Simulation summary

At the r²SCAN level, Y₂Ni₃Si₂ [C2/m] shows a Ni–Si nearest-neighbor distance of 2.30 angstrom and an Y–Si nearest-neighbor distance of 2.90 angstrom. At the r2SCAN+U+rVV10 level, Cs₃Co₂Cl₈ [R3̄m] shows a Co–Cl nearest-neighbor distance of 2.22 angstrom and a Cs–Cl nearest-neighbor distance of 3.39 angstrom. At the r2SCAN+rVV10 level, La₄RhSe₃ [Cmmm] shows a La–Rh nearest-neighbor distance of 2.86 angstrom and a La–Se nearest-neighbor distance of 3.01 angstrom. At the r²SCAN level, ordered AmSe₁.₇₅S₀.₂₅ [P1] shows a NN Se–Se separation of 2.52 angstrom, an Am–S nearest-neighbor distance of 2.89 angstrom and an Am–Se nearest-neighbor distance of 2.94 angstrom. At the r2SCAN+rVV10 level, C10H8Br2Cl2CuN2 [P21/c] shows a H–C nearest-neighbor distance of 1.08 angstrom, a N–C nearest-neighbor distance of 1.34 angstrom, a NN C–C separation of 1.39 angstrom, a C–Br nearest-neighbor distance of 1.89 angstrom, a N–Cu nearest-neighbor distance of 1.99 angstrom and a Cu–Cl nearest-neighbor distance of 2.30 angstrom. According to r²SCAN, Y₃VFe₈ [R3m] has a NN Fe–Fe separation of 2.52 angstrom, an Y–Fe nearest-neighbor distance of 2.91 angstrom and a V–Fe nearest-neighbor distance of 2.92 angstrom. At the r²SCAN level, HfRhPdAl [F4̄3m] shows a Hf–Pd nearest-neighbor distance of 2.74 angstrom, a Hf–Rh nearest-neighbor distance of 2.74 angstrom and a Rh–Al nearest-neighbor distance of 2.74 angstrom. According to r2SCAN+rVV10, ordered Rb₀.₅Na₀.₅ZnSb [P3̄m1] has a Zn–Sb nearest-neighbor distance of 2.60 angstrom, a Na–Zn nearest-neighbor distance of 3.27 angstrom and a Rb–Sb nearest-neighbor distance of 3.77 angstrom. According to r²SCAN, CeNCl [P4/nmm] has a Ce–N nearest-neighbor distance of 2.28 angstrom and a Ce–Cl nearest-neighbor distance of 3.14 angstrom. According to r²SCAN, Gd2GeB2O8 [Pbcn] has a B–O nearest-neighbor distance of 1.44 angstrom, a Ge–O nearest-neighbor distance of 1.73 angstrom and a Gd–O nearest-neighbor distance of 2.28 angstrom. At the r²SCAN level, FeNi2Rh9 [P4/mmm] shows a Ni–Rh nearest-neighbor distance of 2.63 angstrom, a NN Rh–Rh separation of 2.64 angstrom and a Fe–Rh nearest-neighbor distance of 2.66 angstrom. According to r²SCAN, LaCuNb2O7Cl [P4/mmm] has a Nb–O nearest-neighbor distance of 1.78 angstrom, a Cu–O nearest-neighbor distance of 1.82 angstrom, a La–O nearest-neighbor distance of 2.66 angstrom and a Cu–Cl nearest-neighbor distance of 2.73 angstrom. According to r²SCAN, ScAg₄Zn₅ [P4/mmm] has an Ag–Zn nearest-neighbor distance of 2.71 angstrom and a Sc–Zn nearest-neighbor distance of 2.90 angstrom. At the r²SCAN level, K₂NpIr₃O₁₂ [R3̄m] shows an Ir–O nearest-neighbor distance of 1.90 angstrom, a Np–O nearest-neighbor distance of 2.06 angstrom and a K–O nearest-neighbor distance of 3.06 angstrom. At the r2SCAN+rVV10 level, KIrHCl₆ [P1] shows a H–Cl nearest-neighbor distance of 1.40 angstrom, an Ir–Cl nearest-neighbor distance of 2.30 angstrom and a K–Cl nearest-neighbor distance of 3.10 angstrom. At the r²SCAN level, Ba₄Ni [Fdd2] shows a Ba–Ni nearest-neighbor distance of 3.02 angstrom. At the r²SCAN level, RhPt5B3 [C2/m] shows a Rh–B nearest-neighbor distance of 2.07 angstrom and a Pt–B nearest-neighbor distance of 2.11 angstrom. At the r2SCAN+U+rVV10 level, MnPuCl₆ [C2/m] shows a Mn–Cl nearest-neighbor distance of 2.51 angstrom and a Pu–Cl nearest-neighbor distance of 2.58 angstrom. According to r2SCAN+rVV10, C2H9GaN2 [Cc] has a N–H nearest-neighbor distance of 1.03 angstrom, a H–C nearest-neighbor distance of 1.09 angstrom, a NN N–N separation of 1.44 angstrom and a H–Ga nearest-neighbor distance of 1.55 angstrom. According to r²SCAN, RhPd₂Ga₈ [C2/m] has a NN Ga–Ga separation of 2.47 angstrom, a Rh–Ga nearest-neighbor distance of 2.48 angstrom and a Pd–Ga nearest-neighbor distance of 2.61 angstrom. At the r²SCAN level, Hf₃Mn₂Ni [P4/mmm] shows a Hf–Mn nearest-neighbor distance of 2.66 angstrom and a Hf–Ni nearest-neighbor distance of 2.75 angstrom. According to r²SCAN, Mg₁₁Pt₄In₉ [Cmmm] has a Mg–Pt nearest-neighbor distance of 2.68 angstrom, a Pt–In nearest-neighbor distance of 2.86 angstrom and a Mg–In nearest-neighbor distance of 2.98 angstrom. According to r²SCAN, Y4Ti2Nb2O15 [Imm2] has a Nb–O nearest-neighbor distance of 1.94 angstrom, a Ti–O nearest-neighbor distance of 1.98 angstrom and an Y–O nearest-neighbor distance of 2.15 angstrom. According to r2SCAN+rVV10, NaTl₂InCl₄ [P2/m] has a Na–Cl nearest-neighbor distance of 2.87 angstrom, an In–Cl nearest-neighbor distance of 3.08 angstrom and a Tl–Cl nearest-neighbor distance of 3.10 angstrom.